First-principles data

* scheelite-type ScVO4, praseodymium substituting for scandium, at the chemical potential limit most favorable to the defect: r2SCAN with HSE06 band edges (remark: further charges may be stable) formation energy with Fermi level at valence band top (charge 0) 0.99 eV
* tetragonal Zn2SnSiP4 (I-4), silicon vacancy, at the chemical potential limit most favorable to the defect: r2SCAN with HSE06 band edges (remark: further charges may be stable) formation energy with Fermi level at valence band top (charge +2) 1.06 eV, formation energy with Fermi level at valence band top (charge +1) 1.16 eV, formation energy with Fermi level at valence band top (charge 0) 1.59 eV, formation energy with Fermi level at valence band top (charge -1) 3.54 eV, formation energy with Fermi level at valence band top (charge -2) 5.47 eV, formation energy with Fermi level at valence band top (charge -3) 7.52 eV
* monoclinic AuGaS2 (Cc), iron substituting for gallium: r2SCAN with HSE06 band edges unpaired electrons (charge 0) 5, unpaired electrons (charge -1) 4
* tetragonal CdGa2SnAs4 (I-42m), (1 1 0) face, outermost layer half a plane of Ga2As2, subsurface CdSnAs2: r2SCAN+rVV10 surface energy 1.10 J/m2
* monoclinic NiPt3B2 (C2/m), (0 0 1) face, outermost layer PtB, subsurface Ni: DFT (r2SCAN) work function 4.82 eV
* orthorhombic TbRhZn (Pnma), isolated Al impurity: DFT (r2SCAN) (remark: it replaces Zn) heat of solution at saturation 0.01 eV, change of volume 1.5 Å³ per solute atom
* tetragonal BaCaZn (P4/nmm): r2SCAN+rVV10 exfoliation energy 46.2 meV/Å², exfoliation energy 117 meV/atom, layer states at Fermi level 0.81 per eV per atom, layer work function 2.72 eV, layer thickness between outermost nuclei 10.20 Å
* tetragonal ordered Ge0.5Si0.5S2 (I-4), sulfur vacancy: r2SCAN with HSE06 band edges unpaired electrons (charge +2) 0.00, unpaired electrons (charge 0) 0.00, unpaired electrons (charge -1) 1, unpaired electrons (charge -2) 0.00
* zircon-type HfSiO4, Ru_i diffusion, q = +2: hybrid DFT (HSE06) (remark: At the highest saddle the closed shell isn't the lowest electronic state; If the spin changes on the way, to 2 unpaired electrons, the barrier in r2SCAN could be as low as 1.84 eV; If the spin changes on the way, to 2 unpaired electrons, the barrier in HSE06 could be as low as 1.96 eV) migration barrier (along [0 0 1]) 2.17 eV
* orthorhombic Sc2TeSe2 (Immm), (0 0 1) face, outermost layer half a plane of Te, subsurface Sc, from the bulk band edges: r2SCAN+rVV10 ionization potential 6.07 eV
* spinel ZnIn2O4 (Fd-3m), Zn vacancy, in the growth that favours it most: r2SCAN with HSE06 band edges formation energy with Fermi level in mid gap 4.81 eV
* BaPd2Se4 (P21/m), (010) surface, ending in half a plane of PdSe2 over BaPdSe2, from the bulk band edges: r2SCAN+rVV10 ionization potential 5.43 eV
* Pd1−xAgx (x = 0.508) (Fm-3m), random-alloy phase: DFT (r2SCAN) formation energy -0.06 eV/atom
* 1T-TiS2 (P-3m1), nitrogen substituting for sulfur: hybrid DFT (HSE06) transition level above valence band (0/-1) 0.00 eV, transition level below conduction band (0/-1) 0.62 eV
* Ba6Ga2O (P21/c), (10-1) surface, ending in Ba over Ba and Ba: DFT (r2SCAN) surface energy 0.39 J/m2
* hexagonal BaAu5 (P6/mmm), (0001) face, outermost layer BaAu2, subsurface 3 Au: DFT (r2SCAN) work function 3.45 eV